Computed values

Formula	System	Functional	Remark	Reactive adsorption energy relative to the gas-phase molecule (negative = exothermic) [eV]
MgCp2 adsorbed on dried amorphous SiO2, with strained, exposed Si and 1.4 free OH per nm²	coverage 0.69 per nm², reacted: split into MgC5H5 (on O) and C5H5 (on Si), 5 Mg-C bonds opened	ωB97M-V//r²SCAN+rVV10	the same calculation in r2SCAN+rVV10 missed its lab check; one small patch, and a learned potential made the glass; the surface is metastable, as it has a lower form; other products may be lower	-2.44
SF4 on a Si(100)-(2×1) slab whose dimers each hold one OH and one H, with all OH on the same side of the row	coverage 0.85 per nm², reacted: split into SF2 (unbound) and 2 × F (on Si), 2 S-F bonds opened	HSE06-D3//r²SCAN+rVV10	not checked against measurements; other products may be lower	-2.18